{"formula": "Rh3 Ti5", "sg": "P4/mmm, no. 123", "xc": "HSE06", "DOS within ~0.4 eV of EF [states/eV per atom]": 0.475}
{"formula": "Mo1 Nb2 Ta4", "sg": "Cmmm, no. 65", "xc": "PET-MAD-S 1.6 (machine-learned potential)", "K0 [GPa]": 173}
{"formula": "Ir8Cu2Al5Ga", "sg": "Amm2", "xc": "r2SCAN", "formation energy from the elements [eV/atom]": -0.7}
{"formula": "In6 La1 Y1", "sg": "P4/mmm, no. 123", "case": "zinc substitutional on indium (next to 8 In, 2 La and 2 Y), 1 in 24", "xc": "LDA", "DOS within ~0.4 eV of EF [states/eV per atom]": 0.456}
{"formula": "As1 Se5 Y6", "sg": "C2/m, no. 12", "case": "neutral selenium vacancy (site 2 of 3), 36-atom cell, from the pure elements", "xc": "r2SCAN", "formation energy E_f [eV]": 4.4}
{"formula": "S1 Se3 Sn1 Ta1", "sg": "Pm, no. 6", "xc": "rVV10", "lowest zone-center optical phonon frequency (negative if imaginary) [cm^-1]": -28.37}
{"formula": "Mg5STe3Se", "sg": "Cm", "xc": "r2SCAN", "formation energy from the elements [eV/atom]": -1.2}
{"formula": "nickel phosphorus triselenide (NiPSe3)", "sg": "C2/m, no. 12", "experiment": "optical gap = 1.2 eV", "xc": "HSE06", "remark": "not the ground state", "theoretical maximum bandgap in the neighbourhood of the Fermi energy [eV]": 1.597, "theoretical E_LUMO − E_HOMO [eV]": 1.597, "maximum local spin moment [μB]": 1.495}
{"formula": "Fe5Ga", "sg": "C2/m", "case": "(100) surface, 3.4 Å film", "xc": "r2SCAN", "E_surf [J/m2]": 2.4}
{"formula": "Zr2Ni2GaSb", "sg": "I-42d", "xc": "PBEsol", "shear modulus (VRH average) [GPa]": 80.08, "Hill-averaged Young's modulus [GPa]": 201.6, "C11 [GPa]": 257.8, "C12 [GPa]": 81.13, "C13 [GPa]": 80.38}
{"formula": "B1 Cr1 Zr1", "sg": "P4/nmm, no. 129", "case": "neutral boron interstitial, 24-atom cell", "xc": "HSE03", "DOS within ~0.4 eV of EF [states/eV per atom]": 0.372}
{"formula": "In3 Sn1", "sg": "I4/mmm, no. 139", "case": "(100) slab, 4.7 Å film", "xc": "HSE06", "theoretical band gap Eg [eV]": 0.0}
{"formula": "In1 Ni5 Te1", "sg": "P4/mmm, no. 123", "xc": "r2SCAN", "DOS within ~0.4 eV of EF [states/eV per atom]": 0.590}
{"formula": "Mg1 Ni1", "sg": "P6_3/mmc, no. 194", "case": "neutral magnesium antisite on the nickel site, 36-atom cell, Ni-rich", "xc": "r2SCAN+rVV10", "formation energy E_f [eV]": 0.8}
{"formula": "Fe3CoSi4", "sg": "R3", "case": "neutral C interstitial, 32-atom cell", "xc": "PBEsol", "DOS within ~0.4 eV of EF [states/eV per atom]": 0.607, "spin polarisation of the electronic states near the Fermi level [%]": -15.17, "net spin magnetic moment per cell [μB]": 7.897, "maximum local spin moment [μB]": 0.615}
{"formula": "N6 Nb1 Ti1 W4", "sg": "Pmm2, no. 25", "xc": "r2SCAN+SOC", "DOS within ~0.4 eV of EF [states/eV per atom]": 0.403}